Simulation summary

## SnB₂O₃F₂ (P31m), (10-10) facet, terminated by half a layer of SnO over BF, from the bulk band edges
HSE06 results
electron affinity: 1.36 eV

## m-zirconia, aluminum–vacancy defect pair (AlZr–VO)
HSE06 results
pair binding energy (energy released on pairing) for Fermi level in the middle of the gap: 1.20 eV
pair binding energy (energy released on pairing) for Fermi level at the conduction band minimum: -0.13 eV
pair binding energy (energy released on pairing) for neutral defects: 3.75 eV

## Mg2SiO4 (Cmc21), Al on Si's site
r²SCAN with HSE06 band edges results
remark: further charges may be stable
unpaired-spin count for q = 0: 1
unpaired-spin count for q = -1: 0.00

## rock-salt magnesium oxide, interstitial platinum (Ptᵢ)
r²SCAN with HSE06 band edges results
remark: further charges may be stable
(4+/2+) transition level above the valence band: 0.65 eV
(4+/2+) transition level below the conduction band: 5.89 eV
(2+/+) double donor level above the valence band: 2.45 eV
(2+/+) double donor level below the conduction band: 4.09 eV
(+/0) donor level above the valence band: 2.79 eV
(+/0) donor level below the conduction band: 3.76 eV